[PW91] Ti₃Hf₂C₂N₃ (R3m) (remark: doubtful: it includes the strain energy of another functional's geometry): enthalpy of formation = -1.45 eV/atom
[LAK] magnesium metasilicate(100) slab (C2/m), d_slab = 12.6 Å (remark: doubtful: it includes the strain energy of another functional's geometry): surface energy γ = 0.37 J/m²
[DFT (PBE)] TiGeSi (C2/c), (001) surface, 8.7 Å film: surface energy γ = 1.66 J/m²
[DFT (PBE)] MoSiC₂ (P3m1): electronic DOS in a window of about ±0.4 eV centered on the Fermi energy = 0.395 states/eV per atom
[SevenNet-l3i5 (machine-learned potential)] HfGeSi2O8 (I-4m2) (remark: doubtful: the cell and its end members may not have kept one structure): mixing energy relative to HfSiO₄ and GeSiO₄ in the I41/amd structure = 45.12 meV per atom
[DFT-LDA] WMoGeSi₃ (P4mm), Pb substitutional on Mo, 1-in-4 replacement: energy of substitution = 7.33 eV
[r2SCAN+rVV10] HfZr₂TiO₈ (I-42m) (remark: doubtful: it includes the strain energy of another functional's geometry): mixing energy relative to HfZr₃O₈ and HfTi₃O₈ in the I-42m structure = -22.36 meV per atom
[rVV10] silicon phosphide (C2/m), 2D sheet, 2 ML: E_vac − E_VBM = 5.47 eV
[PBE+D3(BJ)] 1T-tantalum diselenide (P-3m1): unit-cell edge length a = 3.437 angstrom, lattice parameter c = 6.133 angstrom, density = 8.967 g/cm3, mean NN distance = 2.594 angstrom, average interlayer distance d = 6.133 angstrom; vs observed: a = 3.477, c = 6.272 Å (1T), density 8.569 g/cm³ (1T)
[r2SCANh] Ni₃Zn₂O₈ (P6₃mc): calculated max. energy gap near E_F = 1.341 eV, calculated ε(lowest unoccupied) − ε(highest occupied) = 1.341 eV
[DFT (PBEsol)] weberite-type Na₂NiAlF₇, neutral Ni vacancy, 44-atom cell, chemical potentials of the pure elements (remark: doubtful): formation energy = 3.00 eV
[SevenNet-0 (machine-learned potential)] β-quartz germanium dioxide: enthalpy of formation = -1.61 eV/atom; vs observed: GeO2 (phase not stated): formation enthalpy -551 kJ/mol (298 K)
[DFT (PBE)] 2H-WSSe, 2D sheet, 3 ML: m_e* = 0.60 mₑ
[DFT (PBEsol)] sodium perrhenate (I4₁/a), N substitutional on O, dopant: N, 6.25%: calculated max. energy gap near E_F = 2.292 eV, calculated ε(lowest unoccupied) − ε(highest occupied) = 0.228 eV
[PBE+D3(BJ)] InSb₃Te₆ (Pm), 2D sheet, 2 ML (remark: doubtful: the gap is so narrow that the bands may be crossed or inverted): calculated band gap = 0.04 eV
[DFT (PBE)] Si₂CGe(010) slab (Cm), d_slab = 8.6 Å: E_vac − E_VBM = 4.88 eV
[DFT (PBE)] CuO (P42/mmc), (101) surface, 5.1 Å film: electronic DOS in a window of about ±0.2 eV centered on the Fermi energy = 0.680 states/eV per atom
[MACE-MPA-0 (machine-learned potential)] demicheleite-(I) (BiSI) (Pnma), (010) surface, 6.3 Å film: surface energy γ = 0.33 J/m²
[DFT-LDA] Ti₄Mn₂BeOs (P4/mmm) (remark: doubtful): electronic DOS in a window of about ±0.4 eV centered on the Fermi energy = 0.829 states/eV per atom
[r2SCAN+D3(BJ)] ThSe3 (P21/m): enthalpy of formation = -1.58 eV/atom
[DFT (PBE)] Cu₂CdSnO₄ (C2/m) (remark: doubtful: it includes the strain energy of another functional's geometry): enthalpy of formation = -1.00 eV/atom
[DFT (PBEsol)] L12 LaPd3 (Pm-3m): electronic DOS in a window of about ±0.2 eV centered on the Fermi energy = 0.250 states/eV per atom, average Fermi velocity = 7.313 10⁵ m/s
[optB88-vdW] Mg₂Zn₂S₃Se(11-20) slab (P3m1), d_slab = 5.9 Å (remark: doubtful: it includes the strain energy of another functional's geometry): surface energy γ = 0.70 J/m²
[DFT-LDA] AlIn₂Ga₂P₅ (I-4m2): cell volume per atom = 21.8 Å³ per atom
[DFT-LDA] Pd₂Ni₅(100) slab (C2/m), d_slab = 4.2 Å: electronic DOS in a window of about ±0.2 eV centered on the Fermi energy = 1.883 states/eV per atom, spin polarization near E_F = -72.82 %, largest local magnetic moment (spin contribution) = 0.753 Bohr magnetons
[DFT (PBEsol)] Al₆As₃SbP₂ (Cm), neutral Sb-on-Al antisite defect (site 2 of 4), supercell of 36 atoms: avg. 1NN radial relaxation around the defect (+ outward, − inward) = 0.178 angstrom, largest host-atom relaxation distance = 0.350 angstrom
[DFT-LDA] Zn₄S₃Se(010) slab (Cm), d_slab = 3.9 Å (remark: doubtful: it includes the strain energy of another functional's geometry): surface energy γ = 0.56 J/m²
[DFT (PBE)] In₂GaN₃ (P3m1), neutral Li interstitial, supercell of 36 atoms: calculated ε(lowest unoccupied) − ε(highest occupied) = 0.000 eV
[DFT (PBE)] ruthenium aluminide (R-3m), neutral Al vacancy, -1.5% biaxial strain in the (111) plane, 32-atom supercell: electronic DOS in a window of about ±0.4 eV centered on the Fermi energy = 0.814 states/eV per atom
[DFT (PBE)] BeAl₂Ni₃ (P-3m1): cell volume per atom = 11.2 Å³ per atom
[DFT (r2SCAN)] SnSi5 (Imm2), (010) surface, 11.9 Å film, hydrogen-capped: E_vac − E_VBM = 4.40 eV
[DFT (PBE)] WMoO6 (Pm), sheet, 1 layer (remark: doubtful): E_vac − E_VBM = 8.73 eV